Formula & Space group & Case & Theory & Result \\
\hline
SnSi4C5 & I-4 & - & PBEsol & lattice parameter a 7.081 Å; length of lattice vector c 4.495 Å \\
HT-clinoenstatite MgSiO$_{3}$(001) slab & - & 4.9 Å thick film & r2SCAN & VBM depth below vacuum 6.01 eV \\